| Crystal | Symmetry | Case | Method | Remark | Result | experiment |
|---|---|---|---|---|---|---|
| monoclinic BiSnBS₄ | P2₁, no. 4 | - | r2SCAN+rVV10 | - | Ps 20.9 μC cm⁻²; upper bound on the polarization switching barrier 15.2 meV atom⁻¹; potential-well depth of the polar phase (upper limit) 15.2 meV atom⁻¹; upper bound on the theoretical polarization switching field 7.9 MV/cm; E_nonpolar − E_polar 15.2 meV atom⁻¹ | - |
| trigonal EuGa₂Si₂O₈ | P-3, no. 147 | T = 600 K | r2SCAN meta-GGA | - | third- to second-order force ratio F3/F2 in percent at classical thermal displacements 21; four-phonon percentage of the total scattering rate of heat-carrying phonons 27; percentage of κ_lat carried by phonon coherences 27 | - |
| HgCd3Te4 | P-43m | - | HSE06+SOC | - | intrinsic thermopower at 600 K -485 μV K⁻¹; intrinsic thermopower at 900 K -316 μV K⁻¹ | - |
| Co6GaAl5 | Cmmm | - | r2SCAN meta-GGA | - | root-mean-square displacement of Co along one axis at 298 K 0.058 Å; root-mean-square displacement of Ga along one axis at 298 K 0.060 Å; root-mean-square displacement of Al along one axis at 298 K 0.062 Å | - |
| triclinic Ni₃(AsO₄)₂ | P-1, no. 2 | T = 600 K | r2SCAN+U | - | 50% thermal conductivity accumulation frequency 81 cm^-1; 90% thermal conductivity accumulation frequency 237 cm^-1 | - |
| hexagonal ordered W₀.₅Mo₀.₅Se₂ | P-6m2, no. 187 | - | r2SCAN+rVV10 | - | specific heat cv at 298 K 0.231 J/g·K | - |
| Al2O3 | Pbca | at 300 K | r2SCAN meta-GGA | - | κph ∥ a 22 W/(m K); lattice thermal conductivity along [010] 18 W/(m K); κph ∥ c 18 W/(m K) | Al2O3 (corundum, R-3c): thermal conductivity 0.3 W/(cm K), or 30 W/(m K) (in the basal plane, 298 K); Al2O3 (sapphire, R-3c): thermal conductivity 40 W/(m K) (single crystal, along c, 298 K) |
| tetragonal CaTaIr₂Al | I-4m2, no. 119 | - | r2SCAN meta-GGA | - | resistivity at 300 K with current parallel to a 47 uOhm cm; ρ (I ∥ c) at 300 K 38 uOhm cm | - |
| orthorhombic Ba₂ScGaO₅ | Imma, no. 74 | - | HSE06 hybrid DFT | - | ε∞ 3.73; optical index n 1.93; birefringence magnitude 0.026; below-gap reflectance 0.101; αe 15.6 Å³ per formula unit | - |
| stillwellite-type BaBPO₅ | - | - | r2SCAN meta-GGA | without LO-TO splitting | highest optical phonon frequency at Γ 1193 cm^-1 | - |
| GdOBr | P4/nmm | - | r2SCAN+rVV10 | - | specific heat cv at 298 K 0.259 J/g·K | - |
| orthorhombic BaAl₂O₄ | Ama2, no. 40 | n-type carriers | HSE06+SOC | - | thermoelectric power at 900 K and a carrier density of 1e+18 cm⁻³ -535 μV K⁻¹; thermoelectric power at 900 K and a carrier density of 1e+19 cm⁻³ -339 μV K⁻¹; thermoelectric power at 900 K and a carrier density of 1e+20 cm⁻³ -157 μV K⁻¹ | - |
| tetragonal BaO2 | I4/mmm | holes | r2SCAN+SOC | - | thermoelectric power at 300 K and a carrier density of 1e+18 cm⁻³ 726 μV K⁻¹; thermoelectric power at 300 K and a carrier density of 1e+19 cm⁻³ 529 μV K⁻¹; thermoelectric power at 300 K and a carrier density of 1e+20 cm⁻³ 334 μV K⁻¹; thermoelectric power at 300 K and a carrier density of 1e+21 cm⁻³ 163 μV K⁻¹ | - |
| rhombohedral BiAlO₃ | R-3, no. 148 | - | r2SCAN+rVV10 | without LO-TO splitting | highest optical phonon frequency at Γ 744 cm^-1 | - |
| AuInGeS3 | Cmcm | - | r2SCAN meta-GGA | has imaginary modes | lowest phonon frequency ω_min (imaginary shown as negative) -57 cm^-1; upper limit of the phonon spectrum 351 cm^-1; ωLO,max at Γ 351 cm^-1 | - |
| beta-ZrMo₂O₈ | - | T = 600 K | r2SCAN meta-GGA | - | third- to second-order force ratio F3/F2 in percent at classical thermal displacements 19; four-phonon percentage of the total scattering rate of heat-carrying phonons 32; percentage of κ_lat carried by phonon coherences 47 | - |